DFT results

## bare (0001)-oriented Ru, band of the antisymmetric deformation of CH3 bonded to N (the lower in wavenumber of 2 such; 2 modes per cell) at the reacting site after the step Ti(NMe2)4 → Ti(NMe2)3* + NMe2*, 1.0 nm² cell
rev-vdW-DF2 results
remark: such values missed their lab check in r2SCAN+rVV10; the product may have lower forms
harmonic wavenumber (intensity-weighted mean): 1336 cm-1

## otherwise hydrogen-covered silicon (110) face, band of the Si-Si stretch of SiH2 bonded to two Si (mixed with the Si-Si stretch of SiH3 bonded to Si; one mode per cell) at the reacting site before the step Si2H5* → SiH* + SiH4(g) (at two bonded surface atoms (Si-Si2H5 and Si-H)), 1.3 nm² cell
rev-vdW-DF2 results
remark: less sure, as it couples to atoms that were held
harmonic wavenumber: 446 cm-1

## C (Fd-3m), substitutional Sn dopant adjacent to a native C interstitial (Sn_C–C_i), charge +1, Cs symmetry, local vibrational mode: the 3rd highest of 4 found about its light atoms, mostly of atoms other than the defect's C
PBEsol at r2SCAN's lattice results
remark: the defect has a further local mode, which wasn't calculated
harmonic wavenumber: 1410 cm-1

## β-Si3N4(0001) with 6.0 OH and 6.0 NH per nm², gain peak (mostly the N-H stretch of hydrogen-bonded NH bonded to two Si) in the infrared difference spectrum (after less before, reacting groups only, field normal to the surface, 20 cm-1 line width) of the step O-H* + Hf(NMe2)4 → O-Hf(NMe2)3* + HNMe2, 1.5 nm² cell
r2SCAN+rVV10 results
remark: such values missed their lab check in r2SCAN+rVV10; the product may have lower forms
harmonic wavenumber: 3528 cm-1

## α-cristobalite SiO2(101) with a single-silanol density of 4.9 nm⁻², band of the skeletal bend at C bonded to three C and Ru (mixed with the symmetric Ru-C stretch of C bonded to three C and Ru; C-C stretch of CH3 bonded to C; the 2nd highest in wavenumber of 4 such; one mode per cell) at the reacting site after the step O-H* + Ru(EtCp)(dmpd) → O-Ru(dmpd)* + EtCpH (dmpd = 2,4-dimethylpentadienyl), 1.6 nm² cell
rev-vdW-DF2 results
remark: such values missed their lab check in r2SCAN+rVV10; the product may have lower forms
harmonic wavenumber: 595 cm-1

## monoclinic ZrO2 (P21/c), substitutional Li on the Zr site (Li_Zr), charge -1, C1 symmetry, local vibrational mode: the only one, mainly a stretch of O-O
DFT (r2SCAN) results
remark: its lab check passed, but had no case like this
harmonic wavenumber: 869 cm-1
harmonic wavenumber (¹⁸O in place of ¹⁶O at the defect's O): 844 cm-1
harmonic wavenumber (¹⁸O in place of ¹⁶O at an O 1.48 Å from the defect's O): 846 cm-1

## hydroxylated (1-102) surface of α-Al2O3 at OH coverages of 4.1 nm⁻² (terminal) and 4.1 nm⁻² (bridging), band of the umbrella of CH3 bonded to Si (3 modes per cell) at the reacting site after the step O-H* + SiMe3(NMe2) → O-SiMe3* + HNMe2, 1.2 nm² cell
r2SCAN+rVV10 results
remark: such values missed their lab check in r2SCAN+rVV10; the product may have lower forms
harmonic wavenumber (intensity-weighted mean): 1255 cm-1
harmonic wavenumber with D in place of H: 1003 cm-1

## wurtzite GaN (P63mc), As on N's site next to B on Ga's site, charge +4, C1 symmetry, local vibrational mode: the 2nd highest of 5 found about its light atoms
PBEsol at r2SCAN's lattice results
remark: further local modes may be missing
harmonic wavenumber: 970 cm-1

## HfO2 (Pca21), C on O's site next to La on Hf's site, charge +1, at a 4-fold site of O, C1 symmetry, local vibrational mode: the only one
HSE06 at r2SCAN's lattice results
remark: its lab check passed, but had no case like this
harmonic wavenumber: 915 cm-1

## otherwise H-covered Si0.75Ge0.25(001)-2×1, band of the antisymmetric deformation of SiH3 bonded to Si (4 modes per cell) at the reacting site after the step Si2H6(g) → SiH3* + SiH3* (at the two atoms of one dimer (bare Si and bare Si)), 2.4 nm² cell
DFT (PBEsol) results
remark: the product may have lower forms
harmonic wavenumber (intensity-weighted mean): 886 cm-1

## 4H-SiC, substitutional Ga on the Si site adjacent to interstitial O (Ga_Si–O_i), 4H polytype, charge 0, Cs symmetry, local vibrational mode: the 2nd highest of 2, mostly of atoms other than the defect's O
RPBE at r2SCAN's lattice results
harmonic wavenumber: 1000 cm-1

## H/Ge(111) at 1 ML coverage (one H atop each surface Ge), band of the rock of CH3 bonded to Si (the 3rd highest in wavenumber of 3 such; one mode per cell) at the reacting site after the step Ge-H* + SiMe3(NMe2) → Ge-SiMe3* + HNMe2, 1.2 nm² cell
DFT (PBEsol) results
remark: the product may have lower forms
harmonic wavenumber: 650 cm-1

## GaP, interstitial H (H_i), charge +1, C3v symmetry, local vibrational mode: the 2nd highest of 4, 2-fold degenerate
PBEsol at r2SCAN's lattice results
harmonic wavenumber (64-site cell, one k-point): 422 cm-1

## amorphous InGaZnO4 with a surface OH density of 6.9 nm⁻², band of the umbrella of CH3 bonded to C (mixed with the wag of CH2 bonded to C and N; 2 modes per cell) at the reacting site before the step O-SiH2(NEt2)* + H2O → O-SiH2(OH)* + HNEt2 (earlier: SiH2(NEt2)2 binds at O-H and loses NEt2 as HNEt2), 1.2 nm² cell
DFT (PBEsol) results
remark: such values missed their lab check in r2SCAN+rVV10; one small patch, and a learned potential made the glass
harmonic wavenumber (intensity-weighted mean): 1335 cm-1

## bare (110)-oriented Mo, band of the symmetric C-H stretch of CH3 bonded to N (one mode per cell) at the reacting site after the step NMe2* → MeN=CH2* + H* (earlier: NMe2 is adsorbed alone), 1.1 nm² cell
r2SCAN+rVV10 results
remark: such values missed their lab check in r2SCAN+rVV10; the product may have lower forms
harmonic wavenumber: 2973 cm-1
anharmonic wavenumber (Morse estimate): 2840 cm-1
harmonic wavenumber with D in place of H: 2131 cm-1

## AlN, substitutional O on the N site adjacent to substitutional Si on the Al site (O_N–Si_Al), charge 0, Cs symmetry, local vibrational mode: the 2nd highest of 2, mostly of atoms other than the defect's O and Si, in a phonon gap
PBEsol at r2SCAN's lattice results
remark: its lab check passed, but had no case like this
harmonic wavenumber: 588 cm-1